DFT-PBEsol run on tetragonal FeCo₅Li₂ (I4/mmm, tetragonal), -2.4% uniaxial strain along [100], other dimensions held finished: electronic density of states near the Fermi level (within about 0.2 eV) = 0.937 states/eV per atom, electron spin polarization in an energy window around E_F = -60.84 %, largest local magnetic moment (spin contribution) = 2.474 Bohr magnetons, uniaxial stress σ (positive in tension) = -6.654 GPa